DFT results

Within r²SCAN, ScB (space group P3m1) is found to have a formation energy from the elements of -0.43 eV atom⁻¹.

AlMoO7P (space group P21/c) was studied in r2SCAN+rVV10, where its formation energy from the elements equals -2.53 eV atom⁻¹.

Sc2CrFe3 (space group P63/mmc) was studied in r²SCAN, where its formation energy from the elements equals -0.04 eV atom⁻¹.

Nb2Sn2O5 (space group Immm) was studied in r2SCAN+rVV10, where its formation energy from the elements equals -2.00 eV atom⁻¹.

Ga5Cr3Sr (space group P4/nmm) was studied in r²SCAN, where its formation energy from the elements equals -0.25 eV atom⁻¹.

Fe3LaSrO7 (space group P21) was studied in r2SCAN+U, where its formation energy from the elements equals -2.40 eV atom⁻¹.

Within r²SCAN, Ni2WV (space group P21/m) (spin-restricted) is found to have a formation energy from the elements of -0.11 eV atom⁻¹.

Within r²SCAN, Mn2Ba2O5 (space group C2) is found to have a formation energy from the elements of -2.58 eV atom⁻¹.

AuCu2CoReGe (space group P31m) was studied in r²SCAN, where its formation energy from the elements equals 0.03 eV atom⁻¹.

MoSc3N5 (space group P2/m) was studied in r²SCAN, where its formation energy from the elements equals -1.49 eV atom⁻¹.

Mg5VO6 (space group R-3m) was studied in r²SCAN, where its formation energy from the elements equals -2.81 eV atom⁻¹.

Within r²SCAN, ScCo2Sr2N3 (space group P2/m) is found to have a formation energy from the elements of -0.90 eV atom⁻¹.